First-principles data

r²SCAN+rVV10 predicts that the (0001) face of D019 Ir3W (P63/mmc) (8.8-Å-thick slab) has a work function of 5.5 eV. HSE06 hybrid DFT predicts that the (010) face of Ca6SeTe5 (C2/m) (13.2-Å-thick slab) has a mean distance to the nearest neighbour of 3.053 Å, a distance between the film's outermost nuclei of 11.39 Å and a shortest distance between two atoms of 2.889 Å.